Simulation summary

Compound & Symmetry & Method & Result \\
\hline
La2Ga3Ge2 & C2/m & r²SCAN & La 5d PDOS per atom integrated over occupied states 2.1; occupied La 5d band centre relative to EF -2.56 eV; La 4f PDOS per atom integrated over occupied states 0.2; occupied La 4f band centre relative to EF -1.59 eV; Ga 4s PDOS per atom integrated over occupied states 1.0; occupied Ga 4s band centre relative to EF -6.92 eV \\
NbIr & P21/m & r²SCAN & Nb 4d PDOS per atom integrated over occupied states 4.2; occupied Nb 4d band centre relative to EF -2.90 eV; Ir 5d PDOS per atom integrated over occupied states 7.9; occupied Ir 5d band centre relative to EF -3.38 eV \\
Ta8Nb2Au & C2/m & r²SCAN & Ta 5d PDOS per atom integrated over occupied states 4.0; occupied Ta 5d band centre relative to EF -1.87 eV; Nb 4d PDOS per atom integrated over occupied states 4.3; occupied Nb 4d band centre relative to EF -1.84 eV; Au 5d PDOS per atom integrated over occupied states 9.4; occupied Au 5d band centre relative to EF -5.75 eV \\
Sr2Ag4SnSb3 & P-4m2 & r2SCAN+rVV10 & Ag 4d PDOS per atom integrated over occupied states 9.8; occupied Ag 4d band centre relative to EF -5.05 eV; Sn 5s PDOS per atom integrated over occupied states 1.7; occupied Sn 5s band centre relative to EF -6.88 eV; Sn 5p PDOS per atom integrated over occupied states 3.0; occupied Sn 5p band centre relative to EF -2.89 eV \\
La8Co3Pt2 & C2/m & r²SCAN & La 5d PDOS per atom integrated over occupied states 2.2; occupied La 5d band centre relative to EF -1.77 eV; La 4f PDOS per atom integrated over occupied states 0.2; occupied La 4f band centre relative to EF -1.66 eV; Co 3d PDOS per atom integrated over occupied states 8.0; occupied Co 3d band centre relative to EF -1.56 eV \\
Sc5Au2Sb & I4/mcm & r²SCAN & Sb 5p PDOS per atom integrated over occupied states 4.1; occupied Sb 5p band centre relative to EF -3.21 eV \\
Ra2PtCmO6 & Fm-3m & r²SCAN & O 2p PDOS per atom integrated over occupied states 5.0; occupied O 2p band centre relative to EF -2.74 eV \\
C12H16Br4CuN2 & P-1 & r2SCAN+rVV10 & C 2p PDOS per atom integrated over occupied states 2.8; mean energy of the filled carbon 2p states measured from the valence band edge -5.37 eV; Br 4p PDOS per atom integrated over occupied states 5.6; mean energy of the filled bromine 4p states measured from the valence band edge -1.33 eV \\
Ba2AgBiO6 & Fm-3m & r²SCAN & Bi 6p PDOS per atom integrated over occupied states 1.1; occupied Bi 6p band centre relative to EF -4.64 eV; O 2p PDOS per atom integrated over occupied states 5.1; occupied O 2p band centre relative to EF -2.37 eV \\
NaYbNiWO6 & P21 & r2SCAN+U & Yb 5d PDOS per atom integrated over occupied states 1.1; mean energy of the filled ytterbium 5d states measured from the valence band edge -3.31 eV; Yb 4f PDOS per atom integrated over occupied states 13; mean energy of the filled ytterbium 4f states measured from the valence band edge -1.39 eV; Ni 3d PDOS per atom integrated over occupied states 8.2; mean energy of the filled nickel 3d states measured from the valence band edge -2.45 eV \\
CuAuS4 & P2/c & r²SCAN & Cu 3d PDOS per atom integrated over occupied states 9.7; mean energy of the filled copper 3d states measured from the valence band edge -2.35 eV; Au 5d PDOS per atom integrated over occupied states 9.2; mean energy of the filled gold 5d states measured from the valence band edge -5.03 eV; S 3p PDOS per atom integrated over occupied states 4.4; mean energy of the filled sulfur 3p states measured from the valence band edge -4.36 eV \\
Li2PaPd5 & I4/mmm & r²SCAN & Pa 6d PDOS per atom integrated over occupied states 3.2; occupied Pa 6d band centre relative to EF -3.76 eV; Pa 5f PDOS per atom integrated over occupied states 1.6; occupied Pa 5f band centre relative to EF -2.67 eV; Pd 4d PDOS per atom integrated over occupied states 9.2; occupied Pd 4d band centre relative to EF -3.49 eV \\
Pd14PtIn & Amm2 & r²SCAN & In 5p PDOS per atom integrated over occupied states 2.0; occupied In 5p band centre relative to EF -3.95 eV \\
Ag2SbAsTe4 & P2/m & r2SCAN+rVV10 & As 4s PDOS per atom integrated over occupied states 1.9; occupied As 4s band centre relative to EF -10.86 eV; As 4p PDOS per atom integrated over occupied states 3.0; occupied As 4p band centre relative to EF -3.95 eV; Te 5s PDOS per atom integrated over occupied states 1.9; occupied Te 5s band centre relative to EF -11.53 eV \\
Y6SiP2S3 & C2/m & r²SCAN & Y 4d PDOS per atom integrated over occupied states 2.0; Si 3p PDOS per atom integrated over occupied states 3.2; occupied Si 3p band centre relative to EF -1.84 eV; P 3p PDOS per atom integrated over occupied states 4.0; occupied P 3p band centre relative to EF -3.25 eV; S 3p PDOS per atom integrated over occupied states 4.7 \\
SrRh6SbAs3 & P-6m2 & r²SCAN & Rh 4d PDOS per atom integrated over occupied states 8.4; occupied Rh 4d band centre relative to EF -2.80 eV; Sb 5s PDOS per atom integrated over occupied states 1.5; occupied Sb 5s band centre relative to EF -11.02 eV; Sb 5p PDOS per atom integrated over occupied states 3.1; occupied Sb 5p band centre relative to EF -5.21 eV \\
Cd3Ge5Cl16 & Cm & r2SCAN+rVV10 & Cd 4d PDOS per atom integrated over occupied states 10; mean energy of the filled cadmium 4d states measured from the valence band edge -7.54 eV; Ge 4s PDOS per atom integrated over occupied states 1.9; mean energy of the filled germanium 4s states measured from the valence band edge -5.46 eV; Ge 4p PDOS per atom integrated over occupied states 1.5; Cl 3p PDOS per atom integrated over occupied states 5.5 \\
Mo13Cr3 & Amm2 & r²SCAN & Mo 4d PDOS per atom integrated over occupied states 5.2; occupied Mo 4d band centre relative to EF -2.91 eV; Cr 3d PDOS per atom integrated over occupied states 5.0; occupied Cr 3d band centre relative to EF -2.32 eV \\
Ba5AuN & C2/c & r²SCAN & Ba 5p PDOS per atom integrated over occupied states 6.0; occupied Ba 5p band centre relative to EF -14.36 eV; Au 5d PDOS per atom integrated over occupied states 9.9; occupied Au 5d band centre relative to EF -4.76 eV; N 2p PDOS per atom integrated over occupied states 4.7; occupied N 2p band centre relative to EF -2.02 eV \\
CsAg2CrCl8 & P-1 & r2SCAN+U+rVV10 & Cl 3p PDOS per atom integrated over occupied states 5.5; mean energy of the filled chlorine 3p states measured from the valence band edge -2.25 eV \\
GaP3O9 & Cc & r²SCAN & Ga 4s PDOS per atom integrated over occupied states 0.5; mean energy of the filled gallium 4s states measured from the valence band edge -7.58 eV; Ga 4p PDOS per atom integrated over occupied states 0.8; mean energy of the filled gallium 4p states measured from the valence band edge -5.34 eV; P 3p PDOS per atom integrated over occupied states 1.1; mean energy of the filled phosphorus 3p states measured from the valence band edge -5.87 eV \\
MnIrO4 & I41md & r2SCAN+U & Mn 3d PDOS per atom integrated over occupied states 4.8; occupied Mn 3d band centre relative to EF -4.95 eV; Ir 5d PDOS per atom integrated over occupied states 6.6; occupied Ir 5d band centre relative to EF -3.82 eV; O 2p PDOS per atom integrated over occupied states 4.9; occupied O 2p band centre relative to EF -4.72 eV \\
Cu3Au8In2 & Cmmm & r²SCAN & Cu 3d PDOS per atom integrated over occupied states 9.8; occupied Cu 3d band centre relative to EF -2.54 eV; Au 5d PDOS per atom integrated over occupied states 9.7; occupied Au 5d band centre relative to EF -4.79 eV; In 5s PDOS per atom integrated over occupied states 1.4; occupied In 5s band centre relative to EF -5.56 eV \\
Zr5GaSb3 & P63/mcm & r²SCAN & Sb 5s PDOS per atom integrated over occupied states 1.5; occupied Sb 5s band centre relative to EF -10.46 eV; Sb 5p PDOS per atom integrated over occupied states 3.5; occupied Sb 5p band centre relative to EF -3.88 eV \\